First-principles data

HSE06 ΔSCF on r2SCAN+rVV10 geometries run on sphalerite-type ZnS(110) with one H₂S for each top-layer Zn, one third of them dissociated into SH and H, C atom (in C6H18HfN3; bonded to 3 H and N; one of 6 alike) of the adsorbed product of the step S-H* + Hf(NMe2)4 → S-Hf(NMe2)3* + HNMe2, areal coverage of 0.82 per square nanometer (remark: not checked against measurements; the surface is metastable, as it has a lower form; the product may have lower forms) finished: C 1s binding-energy shift relative to gas-phase Hf(NMe2)4 (C bonded to 3 H and N), averaged over 8 atoms of this kind = -0.71 eV
DFT (r2SCAN) run on HfSiO4 (space group I41/amd), Sc on Hf's site, net spin 1 μB at charge 0 and 0 μB at charge -1 (remark: the same atoms are lower as another defect; depends on the cell's size; from an extrapolated curve; such values missed their lab check) finished: energy released on relaxing charge state 0 from the equilibrium geometry of charge state -1 to its own = 0.33 eV, Huang–Rhys factor S for relaxation in charge state 0 from the geometry of charge state -1 = 3.9
optB88-vdW//rev-vdW-DF2 run on reaction Ni(CH2CHCH2)(Cp)* → Ni(CH2CHCH2)* + (Cp)* on Ni/Si-terminated NiSi(111) precovered with 5.2 Cl per nm², slab cell with a surface area of 1.16 nm² (remark: the same calculation in rev-vdW-DF2 missed its lab check on clean surfaces' barriers; the saddle has no imaginary mode on a rigid slab; the layer rearranges into a higher form than its reference, and a lower one may exist; the search may have missed a lower arrangement of the layer; the clean surface was searched harder than the layer; DFT didn't follow the whole path; it binds differently on the clean surface; the clean surface's value is doubtful) finished: ΔΔE_TS (covered − clean, each vs. gas phase) = 1.52 eV
G0W0@ωB97X-D3(BJ)//ωB97X-D3(BJ) run on gaseous CFI2, name: fluorodiiodomethyl radical (remark: not checked against measurements) finished: ionisation energy of occupied level 7, counted from the highest, degenerate levels grouped = 12.0 eV, ionisation energy of occupied level 8, counted from the highest, degenerate levels grouped = 12.3 eV, ionisation energy of occupied level 9, counted from the highest, degenerate levels grouped = 12.6 eV, ionisation energy of occupied level 10, counted from the highest, degenerate levels grouped = 15.8 eV, ionisation energy of occupied level 11, counted from the highest, degenerate levels grouped = 16.5 eV, ionisation energy of occupied level 12, counted from the highest, degenerate levels grouped = 16.7 eV